Calculated properties

PBE predicts that MnSnTa2O8 (C2/m) (+1.6% biaxial strain in the (100) plane) has a magnetization M of 0.42 μB per atom.
PW91 predicts that tetragonal Ni3Pd3CoMn (P-4m2) (+3% biaxial strain in (100), no Poisson relaxation) has a magnetization M of 1.08 μB per atom.